Relaxed structures from a DFT study of Ru(CH2CHCHCH2)(PhEt) adsorbed on Ru(0001) precovered with 7.5 CO per nm²

They can include metastable forms and reference structures, such as a clean host or a free molecule. Learned potentials proposed many of the starting structures, and made any amorphous part.

A slab (C24H16O12Ru101), relaxed in rev-vdW-DF2 with the first 50 atoms held:
153
Lattice="13.5531 0 0 -6.7765 11.7373 0 0 0 30" pbc="T T F"
Ru 0 1.565 6
Ru 2.711 1.565 6
Ru 5.421 1.565 6
Ru 8.132 1.565 6
Ru 10.842 1.565 6
Ru -1.355 3.912 6
Ru 1.355 3.912 6
Ru 4.066 3.912 6
Ru 6.777 3.912 6
Ru 9.487 3.912 6
Ru -2.711 6.26 6
Ru 0 6.26 6
Ru 2.711 6.26 6
Ru 5.421 6.26 6
Ru 8.132 6.26 6
Ru -4.066 8.607 6
Ru -1.355 8.607 6
Ru 1.355 8.607 6
Ru 4.066 8.607 6
Ru 6.776 8.607 6
Ru -5.421 10.955 6
Ru -2.711 10.955 6
Ru 0 10.955 6
Ru 2.711 10.955 6
Ru 5.421 10.955 6
Ru 1.355 0.782 8.138
Ru 4.066 0.782 8.138
Ru 6.777 0.782 8.138
Ru 9.487 0.782 8.138
Ru 12.198 0.782 8.138
Ru 0 3.13 8.138
Ru 2.711 3.13 8.138
Ru 5.421 3.13 8.138
Ru 8.132 3.13 8.138
Ru 10.843 3.13 8.138
Ru -1.355 5.477 8.138
Ru 1.355 5.477 8.138
Ru 4.066 5.477 8.138
Ru 6.777 5.477 8.138
Ru 9.487 5.477 8.138
Ru -2.711 7.825 8.138
Ru 0 7.825 8.138
Ru 2.711 7.825 8.138
Ru 5.421 7.825 8.138
Ru 8.132 7.825 8.138
Ru -4.066 10.172 8.138
Ru -1.355 10.172 8.138
Ru 1.355 10.172 8.138
Ru 4.066 10.172 8.138
Ru 6.777 10.172 8.138
Ru 2.73 1.569 10.239
Ru 5.419 1.551 10.249
Ru 8.137 1.582 10.242
Ru 10.841 1.555 10.249
Ru 1.352 3.921 10.246
Ru 9.478 3.913 10.242
Ru 8.132 6.261 10.243
Ru 4.074 8.609 10.245
Ru 6.784 8.607 10.233
Ru -5.426 10.951 10.229
Ru 5.415 10.957 10.236
Ru -0.012 1.566 10.263
Ru -1.353 3.916 10.262
Ru 4.063 3.919 10.269
Ru 6.805 3.912 10.261
Ru -2.708 6.253 10.254
Ru 0.014 6.259 10.281
Ru 2.71 6.274 10.274
Ru 5.426 6.252 10.284
Ru -4.061 8.607 10.258
Ru -1.36 8.611 10.259
Ru 1.341 8.602 10.279
Ru 0.005 10.939 10.252
Ru 2.705 10.943 10.263
Ru -2.707 10.954 10.279
Ru 2.752 3.103 12.347
Ru 0.047 3.153 12.344
Ru -2.666 7.799 12.323
Ru 2.719 7.843 12.334
Ru 5.393 7.819 12.345
Ru 4.072 10.147 12.339
Ru 1.383 0.813 12.378
Ru 4.059 0.776 12.394
Ru 6.775 0.773 12.389
Ru 9.465 0.766 12.419
Ru 12.214 0.809 12.434
Ru 5.41 3.1 12.437
Ru 8.128 3.109 12.412
Ru 10.862 3.107 12.415
Ru -1.333 5.514 12.367
Ru 4.027 5.49 12.377
Ru 9.5 5.488 12.443
Ru -0.016 7.813 12.355
Ru 8.161 7.858 12.436
Ru -1.341 10.146 12.37
Ru 1.33 10.134 12.354
Ru 6.801 10.147 12.441
Ru -4.078 10.162 12.393
Ru 1.383 5.534 12.545
Ru 6.759 5.488 12.481
C 5.359 6.331 13.804
C -2.751 10.838 13.803
C 11.934 2.162 13.945
C 4.059 2.866 13.944
C 6.728 3.85 13.879
C 9.779 4.033 13.898
C 8.467 6.494 13.945
C 5.662 11.06 13.889
C 7.932 9.29 13.968
C 9.472 0.794 14.31
C 1.447 0.928 14.278
C 6.536 0.903 14.268
C 0.38 4.622 14.31
H 0.354 3.506 14.379
H 3.344 9.805 14.417
H 1.337 10.606 14.439
C -0.889 5.33 14.496
H -2.405 7.832 14.58
Ru 1.392 7.811 14.629
H -1.714 4.689 14.829
H 2.487 4.542 14.905
C 1.592 5.16 14.879
H 4.324 8.335 14.948
O 5.163 6.285 14.985
C 3.361 8.838 14.952
C 0.748 9.833 14.98
H -0.316 10.066 15.024
O -2.667 10.872 14.995
O 12.076 2.257 15.117
O 3.945 2.837 15.123
O 6.815 3.834 15.06
O 9.69 3.943 15.077
O 8.342 6.46 15.12
O 8.044 9.356 15.142
O 5.488 10.977 15.059
C -0.858 6.55 15.32
O 1.465 1.006 15.428
O 6.403 0.972 15.412
O 9.489 0.793 15.466
C -2.164 7.259 15.522
H -2.95 6.489 15.573
C 1.491 6.13 15.938
C 0.218 6.737 16.198
C 2.644 8.826 16.177
C 1.339 9.354 16.196
H 2.277 6.134 16.695
C -2.299 8.2 16.712
H -3.309 8.631 16.722
H -1.592 9.04 16.675
H 0.073 7.316 17.107
H 3.035 8.302 17.053
H 0.733 9.278 17.101
H -2.157 7.653 17.657

A slab (C24H16O12Ru101), relaxed in rev-vdW-DF2 with the first 50 atoms held:
153
Lattice="13.5531 0 0 -6.7765 11.7373 0 0 0 30" pbc="T T F"
Ru 0 1.565 6
Ru 2.711 1.565 6
Ru 5.421 1.565 6
Ru 8.132 1.565 6
Ru 10.842 1.565 6
Ru -1.355 3.912 6
Ru 1.355 3.912 6
Ru 4.066 3.912 6
Ru 6.777 3.912 6
Ru 9.487 3.912 6
Ru -2.711 6.26 6
Ru 0 6.26 6
Ru 2.711 6.26 6
Ru 5.421 6.26 6
Ru 8.132 6.26 6
Ru -4.066 8.607 6
Ru -1.355 8.607 6
Ru 1.355 8.607 6
Ru 4.066 8.607 6
Ru 6.776 8.607 6
Ru -5.421 10.955 6
Ru -2.711 10.955 6
Ru 0 10.955 6
Ru 2.711 10.955 6
Ru 5.421 10.955 6
Ru 1.355 0.782 8.138
Ru 4.066 0.782 8.138
Ru 6.777 0.782 8.138
Ru 9.487 0.782 8.138
Ru 12.198 0.782 8.138
Ru 0 3.13 8.138
Ru 2.711 3.13 8.138
Ru 5.421 3.13 8.138
Ru 8.132 3.13 8.138
Ru 10.843 3.13 8.138
Ru -1.355 5.477 8.138
Ru 1.355 5.477 8.138
Ru 4.066 5.477 8.138
Ru 6.777 5.477 8.138
Ru 9.487 5.477 8.138
Ru -2.711 7.825 8.138
Ru 0 7.825 8.138
Ru 2.711 7.825 8.138
Ru 5.421 7.825 8.138
Ru 8.132 7.825 8.138
Ru -4.066 10.172 8.138
Ru -1.355 10.172 8.138
Ru 1.355 10.172 8.138
Ru 4.066 10.172 8.138
Ru 6.777 10.172 8.138
Ru -0.002 1.553 10.23
Ru 10.848 1.564 10.23
Ru 6.782 3.917 10.232
Ru 8.134 6.258 10.222
Ru -4.064 8.615 10.232
Ru -5.411 10.939 10.248
Ru -2.715 10.949 10.221
Ru 5.422 10.968 10.25
Ru 2.724 1.577 10.263
Ru 5.428 1.558 10.251
Ru 8.133 1.565 10.252
Ru -1.363 3.916 10.263
Ru 1.373 3.929 10.27
Ru 4.07 3.904 10.277
Ru 9.489 3.903 10.266
Ru -2.71 6.254 10.266
Ru 0.019 6.255 10.275
Ru 2.712 6.26 10.282
Ru 5.424 6.269 10.292
Ru -1.331 8.61 10.252
Ru 1.356 8.607 10.266
Ru 4.073 8.608 10.306
Ru 6.775 8.602 10.272
Ru 0.014 10.946 10.253
Ru 2.713 10.952 10.265
Ru -1.321 5.462 12.343
Ru 6.753 5.457 12.349
Ru -4.075 10.162 12.338
Ru 1.397 10.154 12.329
Ru 6.805 0.748 12.412
Ru 1.391 0.769 12.396
Ru 4.062 0.791 12.354
Ru 9.514 0.799 12.409
Ru 12.212 0.777 12.368
Ru -0.017 3.088 12.373
Ru 2.728 3.115 12.365
Ru 5.396 3.144 12.37
Ru 8.078 3.128 12.416
Ru 10.86 3.146 12.382
Ru 4.102 5.496 12.353
Ru 9.518 5.459 12.442
Ru -2.691 7.823 12.377
Ru 0.045 7.833 12.364
Ru 2.734 7.841 12.367
Ru 5.356 7.795 12.385
Ru 8.151 7.844 12.415
Ru -1.387 10.184 12.399
Ru 4.034 10.17 12.368
Ru 6.808 10.158 12.435
Ru 1.422 5.471 12.497
C 4.146 2.266 13.818
C 8.162 6.325 13.818
C 5.557 11.041 13.809
C 7.915 9.249 13.937
C 10.428 4.465 13.959
C -0.535 2.68 14.162
C -1.961 10.357 14.2
C 1.583 0.62 14.284
C 6.832 0.625 14.297
C 9.82 1.137 14.252
C 7.707 3.298 14.27
C 0.128 6.136 14.275
C -2.875 7.605 14.253
H -0.89 5.684 14.396
H 6.088 7.483 14.52
C 0.215 7.573 14.502
H 1.594 10.054 14.556
H 5.849 5.353 14.657
Ru 3.375 6.615 14.701
H 1.084 4.219 14.798
C 1.193 5.301 14.829
H -0.706 8.059 14.835
C 5.165 7.915 14.941
H 5.103 8.997 14.911
O 4.093 2.205 15.011
O 7.995 6.242 14.999
O 5.369 11.049 14.992
O 10.554 4.426 15.133
O 8.06 9.315 15.11
C 4.959 5.14 15.249
O -0.737 2.522 15.297
H 4.716 4.087 15.347
C 1.349 8.069 15.314
O -2.25 10.438 15.323
O 1.679 0.53 15.429
O 9.969 1.323 15.384
O 7.538 3.401 15.409
O -2.955 7.484 15.4
O 6.836 0.576 15.453
C 1.389 9.551 15.542
H 0.362 9.866 15.796
C 1.895 5.783 15.988
C 4.777 7.364 16.2
C 1.899 7.183 16.255
H 3.409 9.929 16.29
C 4.702 5.967 16.366
C 2.362 10.094 16.576
H 2.198 5.057 16.744
H 2.223 11.175 16.686
H 4.462 8.03 17.006
H 2.334 7.558 17.18
H 4.283 5.56 17.289
H 2.186 9.647 17.567

A slab (C24H16O12Ru101), relaxed in rev-vdW-DF2 with the first 50 atoms held:
153
Lattice="13.5531 0 0 -6.7765 11.7373 0 0 0 30" pbc="T T F"
Ru 0 1.565 6
Ru 2.711 1.565 6
Ru 5.421 1.565 6
Ru 8.132 1.565 6
Ru 10.842 1.565 6
Ru -1.355 3.912 6
Ru 1.355 3.912 6
Ru 4.066 3.912 6
Ru 6.777 3.912 6
Ru 9.487 3.912 6
Ru -2.711 6.26 6
Ru 0 6.26 6
Ru 2.711 6.26 6
Ru 5.421 6.26 6
Ru 8.132 6.26 6
Ru -4.066 8.607 6
Ru -1.355 8.607 6
Ru 1.355 8.607 6
Ru 4.066 8.607 6
Ru 6.776 8.607 6
Ru -5.421 10.955 6
Ru -2.711 10.955 6
Ru 0 10.955 6
Ru 2.711 10.955 6
Ru 5.421 10.955 6
Ru 1.355 0.782 8.138
Ru 4.066 0.782 8.138
Ru 6.777 0.782 8.138
Ru 9.487 0.782 8.138
Ru 12.198 0.782 8.138
Ru 0 3.13 8.138
Ru 2.711 3.13 8.138
Ru 5.421 3.13 8.138
Ru 8.132 3.13 8.138
Ru 10.843 3.13 8.138
Ru -1.355 5.477 8.138
Ru 1.355 5.477 8.138
Ru 4.066 5.477 8.138
Ru 6.777 5.477 8.138
Ru 9.487 5.477 8.138
Ru -2.711 7.825 8.138
Ru 0 7.825 8.138
Ru 2.711 7.825 8.138
Ru 5.421 7.825 8.138
Ru 8.132 7.825 8.138
Ru -4.066 10.172 8.138
Ru -1.355 10.172 8.138
Ru 1.355 10.172 8.138
Ru 4.066 10.172 8.138
Ru 6.777 10.172 8.138
Ru 8.132 1.545 10.225
Ru 0.016 1.57 10.24
Ru 2.709 1.563 10.239
Ru 5.433 1.58 10.211
Ru 2.714 6.254 10.234
Ru 8.128 6.251 10.239
Ru -4.072 8.607 10.232
Ru 4.054 8.61 10.231
Ru 6.794 8.598 10.246
Ru 10.842 1.579 10.273
Ru -1.354 3.9 10.294
Ru 1.341 3.926 10.261
Ru 4.075 3.91 10.263
Ru 6.768 3.913 10.264
Ru 9.509 3.918 10.273
Ru 5.42 6.25 10.259
Ru -2.722 6.264 10.262
Ru 0.011 6.265 10.276
Ru -1.359 8.6 10.276
Ru 1.362 8.597 10.267
Ru -2.707 10.949 10.273
Ru -5.408 10.962 10.258
Ru 0.001 10.963 10.255
Ru 2.72 10.957 10.274
Ru 5.421 10.956 10.251
Ru -1.348 5.489 12.339
Ru -0.029 7.826 12.334
Ru 8.16 7.83 12.346
Ru -1.332 10.14 12.311
Ru 4.091 10.167 12.347
Ru 1.399 0.768 12.361
Ru 4.063 0.777 12.43
Ru 6.816 0.76 12.412
Ru 9.52 0.784 12.402
Ru 12.183 0.759 12.422
Ru 2.689 3.126 12.37
Ru 5.437 3.143 12.419
Ru 8.168 3.112 12.386
Ru 10.852 3.151 12.381
Ru 1.303 5.447 12.396
Ru 9.499 5.444 12.401
Ru 4.091 5.461 12.434
Ru 6.772 5.457 12.351
Ru -2.661 7.835 12.412
Ru 2.714 7.845 12.445
Ru 5.436 7.838 12.384
Ru -4.041 10.195 12.371
Ru 6.791 10.155 12.38
Ru -0.004 3.171 12.46
Ru 1.366 10.173 12.481
C -0.025 1.516 13.78
C 2.731 6.27 13.825
C 10.938 0.087 13.888
C 5.407 1.434 13.879
C 5.304 4.649 13.911
C -3.764 11.676 13.921
C 2.144 9.047 14.018
C 1.085 11.602 13.963
C 8.023 2.952 14.257
C 2.784 3.055 14.271
C 8.505 6.354 14.329
C 5.319 7.784 14.275
C 6.841 10.273 14.269
C 8.639 7.785 14.45
C -3.571 8.346 14.439
H -0.23 7.876 14.527
H -1.328 10.236 14.515
Ru -1.468 4.427 14.633
C 9.672 5.516 14.59
H 7.545 5.919 14.637
C -2.384 7.529 14.583
H -3.497 9.386 14.762
O 0.253 1.345 14.937
O 2.577 6.147 15.003
H 7.882 8.306 15.033
O 5.425 1.48 15.064
H 9.404 4.599 15.107
O 5.469 4.701 15.085
C -2.649 6.154 15.066
O -3.893 11.576 15.095
O 4.082 11.61 15.052
O 1.2 11.731 15.131
C -1.119 8.143 15.166
O 2.201 9.039 15.196
O 7.929 2.897 15.411
O 2.893 2.995 15.416
O 5.272 7.733 15.428
C -1.139 9.629 15.439
O 6.872 10.327 15.422
H 12.045 2.018 15.727
H 10.244 2.37 15.683
C 11.252 2.757 15.831
H -0.18 9.972 15.838
H 0.465 3.1 15.895
H 1.03 4.851 15.856
C 0.196 4.154 15.95
H -0.879 7.609 16.106
H -1.938 9.912 16.14
H -2.594 6.177 16.166
C -2.136 3.861 16.696
C -0.906 4.567 16.749
H 10.538 4.323 17.154
H -0.885 5.531 17.264

A slab (C24H16O12Ru101), relaxed in rev-vdW-DF2 with the first 50 atoms held:
153
Lattice="13.5531 0 0 -6.7765 11.7373 0 0 0 30" pbc="T T F"
Ru 0 1.565 6
Ru 2.711 1.565 6
Ru 5.421 1.565 6
Ru 8.132 1.565 6
Ru 10.842 1.565 6
Ru -1.355 3.912 6
Ru 1.355 3.912 6
Ru 4.066 3.912 6
Ru 6.777 3.912 6
Ru 9.487 3.912 6
Ru -2.711 6.26 6
Ru 0 6.26 6
Ru 2.711 6.26 6
Ru 5.421 6.26 6
Ru 8.132 6.26 6
Ru -4.066 8.607 6
Ru -1.355 8.607 6
Ru 1.355 8.607 6
Ru 4.066 8.607 6
Ru 6.776 8.607 6
Ru -5.421 10.955 6
Ru -2.711 10.955 6
Ru 0 10.955 6
Ru 2.711 10.955 6
Ru 5.421 10.955 6
Ru 1.355 0.782 8.138
Ru 4.066 0.782 8.138
Ru 6.777 0.782 8.138
Ru 9.487 0.782 8.138
Ru 12.198 0.782 8.138
Ru 0 3.13 8.138
Ru 2.711 3.13 8.138
Ru 5.421 3.13 8.138
Ru 8.132 3.13 8.138
Ru 10.843 3.13 8.138
Ru -1.355 5.477 8.138
Ru 1.355 5.477 8.138
Ru 4.066 5.477 8.138
Ru 6.777 5.477 8.138
Ru 9.487 5.477 8.138
Ru -2.711 7.825 8.138
Ru 0 7.825 8.138
Ru 2.711 7.825 8.138
Ru 5.421 7.825 8.138
Ru 8.132 7.825 8.138
Ru -4.066 10.172 8.138
Ru -1.355 10.172 8.138
Ru 1.355 10.172 8.138
Ru 4.066 10.172 8.138
Ru 6.777 10.172 8.138
Ru 2.719 1.574 10.242
Ru 10.852 1.553 10.246
Ru -1.339 3.899 10.236
Ru 1.35 3.905 10.237
Ru 9.478 3.913 10.249
Ru -2.71 6.264 10.24
Ru 0.004 6.26 10.248
Ru -4.05 8.608 10.239
Ru -1.351 8.602 10.231
Ru 1.356 8.6 10.248
Ru -2.708 10.959 10.228
Ru 0.005 10.967 10.236
Ru 2.732 10.962 10.234
Ru 0.001 1.57 10.273
Ru 5.427 1.563 10.291
Ru 8.13 1.563 10.262
Ru 4.076 3.914 10.257
Ru 6.778 3.938 10.305
Ru 2.726 6.254 10.275
Ru 5.43 6.257 10.287
Ru 8.118 6.251 10.268
Ru 4.073 8.607 10.267
Ru 6.772 8.597 10.258
Ru -5.407 10.962 10.257
Ru 5.423 10.961 10.297
Ru 6.793 0.777 12.344
Ru 5.439 3.148 12.345
Ru 8.12 3.122 12.32
Ru 9.477 5.469 12.314
Ru -4.091 10.187 12.328
Ru 9.483 0.77 12.426
Ru 0 3.115 12.415
Ru 2.753 3.149 12.45
Ru 10.867 3.113 12.384
Ru -1.362 5.463 12.377
Ru 1.373 5.505 12.416
Ru 4.111 5.486 12.39
Ru -2.72 7.838 12.351
Ru 0.032 7.815 12.409
Ru 2.756 7.796 12.372
Ru 5.417 7.838 12.364
Ru 8.157 7.851 12.365
Ru 4.061 10.144 12.387
Ru 6.802 10.117 12.385
Ru -1.347 10.203 12.413
Ru 1.407 10.156 12.385
Ru 1.384 0.75 12.457
Ru 4.126 0.799 12.467
Ru 12.192 0.774 12.455
Ru 6.784 5.446 12.533
C -1.284 8.725 13.835
C 5.404 10.814 13.797
C 0.094 1.519 13.876
C 1.457 4.038 13.863
C 1.062 6.92 13.921
C -1.473 11.582 13.934
C 3.442 2.049 14.003
C -4.792 11.214 13.956
C 9.364 0.719 14.309
H 8.293 3.019 14.295
C 10.998 3.013 14.266
C -1.374 5.573 14.267
C 9.241 7.1 14.292
C 1.353 9.967 14.272
C 9.107 5.66 14.396
H -3.32 7.53 14.512
H 5.693 3.171 14.613
C 7.733 5.127 14.616
Ru 5.137 6.613 14.605
C 8.127 7.967 14.584
H -5.178 8.995 14.839
O 1.243 3.987 15.03
H 9.893 5.146 14.954
O -1.433 8.629 15.013
O 5.476 10.777 14.991
O -0.001 1.559 15.055
C 7.757 3.674 15.054
O 1.115 6.973 15.107
O -4.785 11.096 15.131
O -1.283 11.664 15.099
O 3.446 2.001 15.182
H 2.743 5.706 15.243
H 2.907 7.932 15.296
C 6.441 3.035 15.424
O 11.055 2.981 15.421
O -1.395 5.666 15.418
C 7.055 7.403 15.389
O 1.29 9.857 15.419
O 9.287 0.718 15.464
C 6.948 5.984 15.521
H 6.548 1.961 15.614
H 3.731 4.188 15.56
C 3.666 5.272 15.609
C 3.921 8.143 15.62
H 4.222 9.188 15.592
H 8.47 3.576 15.9
H 6.795 8.046 16.23
H 5.994 3.491 16.32
H 6.757 5.559 16.51
C 4.479 7.337 16.642
C 4.337 5.934 16.65
H 4.923 5.364 17.375
H 5.178 7.777 17.358

A slab (C24H16O12Ru101, net moment 0.6 μB), relaxed in rev-vdW-DF2 with the first 50 atoms held:
153
Lattice="13.5531 0 0 -6.7765 11.7373 0 0 0 30" pbc="T T F"
Ru 0 1.565 6
Ru 2.711 1.565 6
Ru 5.421 1.565 6
Ru 8.132 1.565 6
Ru 10.842 1.565 6
Ru -1.355 3.912 6
Ru 1.355 3.912 6
Ru 4.066 3.912 6
Ru 6.777 3.912 6
Ru 9.487 3.912 6
Ru -2.711 6.26 6
Ru 0 6.26 6
Ru 2.711 6.26 6
Ru 5.421 6.26 6
Ru 8.132 6.26 6
Ru -4.066 8.607 6
Ru -1.355 8.607 6
Ru 1.355 8.607 6
Ru 4.066 8.607 6
Ru 6.776 8.607 6
Ru -5.421 10.955 6
Ru -2.711 10.955 6
Ru 0 10.955 6
Ru 2.711 10.955 6
Ru 5.421 10.955 6
Ru 1.355 0.782 8.138
Ru 4.066 0.782 8.138
Ru 6.777 0.782 8.138
Ru 9.487 0.782 8.138
Ru 12.198 0.782 8.138
Ru 0 3.13 8.138
Ru 2.711 3.13 8.138
Ru 5.421 3.13 8.138
Ru 8.132 3.13 8.138
Ru 10.843 3.13 8.138
Ru -1.355 5.477 8.138
Ru 1.355 5.477 8.138
Ru 4.066 5.477 8.138
Ru 6.777 5.477 8.138
Ru 9.487 5.477 8.138
Ru -2.711 7.825 8.138
Ru 0 7.825 8.138
Ru 2.711 7.825 8.138
Ru 5.421 7.825 8.138
Ru 8.132 7.825 8.138
Ru -4.066 10.172 8.138
Ru -1.355 10.172 8.138
Ru 1.355 10.172 8.138
Ru 4.066 10.172 8.138
Ru 6.777 10.172 8.138
Ru 1.378 8.604 10.249
Ru 2.715 10.968 10.249
Ru 0.01 1.553 10.272
Ru 2.699 1.566 10.254
Ru 5.439 1.573 10.263
Ru 8.142 1.559 10.264
Ru 10.844 1.58 10.276
Ru -1.371 3.906 10.265
Ru 1.386 3.924 10.263
Ru 4.07 3.893 10.261
Ru 6.766 3.929 10.255
Ru 9.498 3.901 10.254
Ru 0.008 6.242 10.265
Ru -2.691 6.261 10.259
Ru 2.701 6.271 10.268
Ru 5.441 6.264 10.271
Ru 8.121 6.252 10.258
Ru -4.066 8.591 10.254
Ru -1.354 8.623 10.257
Ru 4.066 8.582 10.255
Ru 6.79 8.607 10.262
Ru -0.009 10.949 10.276
Ru -5.414 10.966 10.264
Ru -2.693 10.956 10.257
Ru 5.427 10.951 10.26
Ru 6.785 0.792 12.32
Ru 2.719 3.127 12.318
Ru 5.428 3.138 12.314
Ru -1.351 5.47 12.314
Ru 1.37 5.475 12.318
Ru 6.784 5.461 12.32
Ru -2.7 7.816 12.307
Ru 2.728 7.815 12.326
Ru -1.353 10.163 12.33
Ru 1.369 0.78 12.368
Ru 4.093 0.806 12.445
Ru 9.485 0.781 12.38
Ru 8.106 3.127 12.435
Ru 10.856 3.144 12.392
Ru 0.043 3.167 12.435
Ru 9.518 5.492 12.445
Ru 0.002 7.802 12.441
Ru 5.402 7.805 12.374
Ru 8.168 7.801 12.379
Ru 4.037 10.138 12.396
Ru -4.01 10.15 12.42
Ru 1.339 10.197 12.426
Ru 6.79 10.19 12.447
Ru 12.24 0.764 12.453
Ru 4.078 5.477 12.455
C 10.92 1.541 13.817
C 6.81 8.626 13.78
C 6.697 11.673 13.937
C 0.867 10.635 14.211
C 4.238 1.102 14.306
C 7.869 2.988 14.305
C 0.171 3.335 14.317
C 4.078 5.51 14.337
C 9.662 5.705 14.31
C -0.027 7.554 14.313
C -3.81 9.966 14.291
C 3.871 9.971 14.276
O 10.747 1.629 14.996
O 6.776 8.413 14.959
O 0.108 0.027 15.106
O 0.612 10.851 15.326
O -3.69 9.855 15.439
O 3.789 9.89 15.429
O 4.325 1.268 15.452
O 7.729 2.905 15.453
O 0.238 3.422 15.47
O 4.084 5.534 15.499
O 9.742 5.837 15.462
O -0.046 7.411 15.464
H 7.056 5.32 16.517
C 6.942 5.533 17.596
C 6.836 7.03 17.738
H 8.982 7.426 17.71
C 7.986 7.867 17.75
H 4.662 7.016 17.795
C 5.552 7.648 17.794
H 5.981 5.084 17.889
C 5.416 9.053 17.898
C 7.85 9.272 17.873
H -4.81 9.895 17.926
C 6.569 9.876 17.922
H 9.068 5.211 18.009
H 4.425 9.5 17.966
H 6.473 10.959 18.006
H 8.049 3.785 18.231
C 8.085 4.875 18.366
H 8.012 5.097 19.441
Ru 6.726 8.351 19.577
H 5.57 6.071 20.896
C 6.174 6.948 21.136
H -5.301 10.229 21.152
C 5.5 8.189 21.332
H 4.412 8.265 21.262
C 7.691 9.302 21.28
C 6.275 9.388 21.408
H 5.761 10.352 21.388
H 7.096 6.722 21.68
H 8.251 8.502 21.774

A slab (C24H16O12Ru101), relaxed in rev-vdW-DF2 with the first 50 atoms held:
153
Lattice="13.5531 0 0 -6.7765 11.7373 0 0 0 30" pbc="T T F"
Ru 0 1.565 6
Ru 2.711 1.565 6
Ru 5.421 1.565 6
Ru 8.132 1.565 6
Ru 10.842 1.565 6
Ru -1.355 3.912 6
Ru 1.355 3.912 6
Ru 4.066 3.912 6
Ru 6.777 3.912 6
Ru 9.487 3.912 6
Ru -2.711 6.26 6
Ru 0 6.26 6
Ru 2.711 6.26 6
Ru 5.421 6.26 6
Ru 8.132 6.26 6
Ru -4.066 8.607 6
Ru -1.355 8.607 6
Ru 1.355 8.607 6
Ru 4.066 8.607 6
Ru 6.776 8.607 6
Ru -5.421 10.955 6
Ru -2.711 10.955 6
Ru 0 10.955 6
Ru 2.711 10.955 6
Ru 5.421 10.955 6
Ru 1.355 0.782 8.138
Ru 4.066 0.782 8.138
Ru 6.777 0.782 8.138
Ru 9.487 0.782 8.138
Ru 12.198 0.782 8.138
Ru 0 3.13 8.138
Ru 2.711 3.13 8.138
Ru 5.421 3.13 8.138
Ru 8.132 3.13 8.138
Ru 10.843 3.13 8.138
Ru -1.355 5.477 8.138
Ru 1.355 5.477 8.138
Ru 4.066 5.477 8.138
Ru 6.777 5.477 8.138
Ru 9.487 5.477 8.138
Ru -2.711 7.825 8.138
Ru 0 7.825 8.138
Ru 2.711 7.825 8.138
Ru 5.421 7.825 8.138
Ru 8.132 7.825 8.138
Ru -4.066 10.172 8.138
Ru -1.355 10.172 8.138
Ru 1.355 10.172 8.138
Ru 4.066 10.172 8.138
Ru 6.777 10.172 8.138
Ru 2.709 1.562 10.246
Ru -1.341 3.909 10.242
Ru 1.365 3.896 10.241
Ru -2.704 6.253 10.235
Ru -0.007 6.256 10.248
Ru -4.071 8.603 10.239
Ru -1.352 8.624 10.222
Ru -0.008 10.943 10.229
Ru -5.429 10.96 10.24
Ru -2.708 10.951 10.217
Ru 2.716 10.961 10.232
Ru 0.004 1.575 10.257
Ru 5.429 1.558 10.292
Ru 8.14 1.572 10.258
Ru 10.85 1.568 10.269
Ru 4.061 3.922 10.262
Ru 6.78 3.93 10.266
Ru 9.494 3.92 10.271
Ru 8.127 6.249 10.275
Ru 2.72 6.254 10.273
Ru 5.42 6.254 10.266
Ru 1.367 8.602 10.261
Ru 4.062 8.603 10.26
Ru 6.775 8.608 10.277
Ru 5.442 10.959 10.257
Ru 4.023 0.765 12.33
Ru 6.871 0.757 12.338
Ru 2.737 7.816 12.337
Ru 8.147 7.81 12.327
Ru 1.403 0.756 12.447
Ru 9.431 0.775 12.362
Ru 2.765 3.072 12.381
Ru 8.081 3.09 12.385
Ru 5.426 3.155 12.356
Ru -1.371 5.476 12.443
Ru 1.366 5.488 12.427
Ru 4.102 5.455 12.424
Ru 6.771 5.488 12.397
Ru 9.477 5.471 12.376
Ru -2.698 7.805 12.402
Ru 0.059 7.801 12.371
Ru 5.421 7.836 12.401
Ru -1.336 10.127 12.43
Ru 6.776 10.148 12.389
Ru -4.013 10.153 12.397
Ru 4.056 10.17 12.411
Ru 12.195 0.779 12.517
Ru 0.031 3.129 12.519
Ru 10.827 3.12 12.518
Ru 1.343 10.174 12.457
C 1.599 4.047 13.846
C 9.348 3.97 13.813
C 0.155 1.591 13.945
C 10.787 1.565 13.887
C 0.97 6.819 13.938
C -2.851 9.374 13.91
C 5.367 10.874 13.865
C -5.126 10.957 13.889
C -1.254 4.062 13.961
C -2.217 6.64 13.985
C -0.007 9.765 13.964
C 2.664 10.294 13.979
Ru 5.505 1.728 14.246
H 8.529 8.039 14.436
C 4.369 7.453 14.521
C 4.981 5.07 14.582
C 6.395 5.405 14.589
C 3.983 6.066 14.593
C 6.767 6.777 14.617
C 5.754 7.801 14.564
H 4.694 4.07 14.908
H 3.651 8.202 14.865
O 10.541 1.424 15.04
O 1.819 3.897 15.01
O 9.185 3.98 15.002
H 7.102 4.672 14.981
H 3.005 5.822 14.999
H 8.833 6.371 15.031
H 6.024 8.781 14.951
O 5.469 10.78 15.046
O 0.171 1.552 15.125
O -1.281 4.025 15.139
O 1.034 6.929 15.113
C 8.126 7.205 15.084
O -2.818 9.374 15.095
O -0.048 9.653 15.139
O -5.263 10.829 15.06
O -2.272 6.606 15.16
O 2.703 10.325 15.158
H 8.103 1.37 15.573
H 3.034 0.934 15.651
C 4.12 0.873 15.735
C 7.048 1.124 15.701
H 6.829 0.054 15.778
H -2.253 11.591 15.753
C 6.212 2.086 16.319
C 4.794 1.952 16.352
C 8.107 7.767 16.517
H 6.633 3.055 16.603
H 7.491 8.671 16.603
H 4.209 2.826 16.657
H -4.421 8.019 16.816
H 7.717 7 17.204
